Simulation summary

1. Al7 As4 In1 P4 in Pm, monoclinic, neutral As on the Al site (site 7 of 7), 32-atom cell, from the pure elements: r²SCAN+rVV10 defect formation energy 2.73 eV
2. Au4 Y1 (110) in C2/m, monoclinic, 10.6 Å film: DFT (r2SCAN) surface energy 1.24 J/m^2
3. Co3 Ni1 (11-20) in R-3m, rhombohedral, 4.9 Å film: hybrid DFT (HSE06) work function φ 4.32 eV
4. NbMnFeAl in F-43m: SevenNet-0 (machine-learned potential) cell volume per atom 13.4 Å^3/atom
5. Co2 N2 Sr1 (101) in I4/mcm, tetragonal, 12.1 Å film: DFT (PBEsol) work function φ 3.77 eV
6. Al1 In3 Pd4 in P4/mmm, tetragonal: DFT (PBEsol) calculated VBM–CBM gap 0.00 eV
7. GaAl3P2As2 in Amm2: hybrid DFT (HSE06) a 3.939 Å, b-axis length 7.876 Å, c lattice constant 11.14 Å, ρ_calc 3.483 g/cc, ⟨dNN⟩ 2.398 Å, mean interatomic distance between gallium and its 4 nearest neighbouring atoms 2.416 Å
8. Ni3 Rh1 (111) in Pm-3m, cubic, 8.2 Å film: PBEsol+DMFT largest local d moment surviving at long times in the paramagnet 0.431 Bohr magnetons, largest instantaneous d-shell moment m_inst 1.236 Bohr magnetons, quasi-particle mass in units of the bare band mass 2.078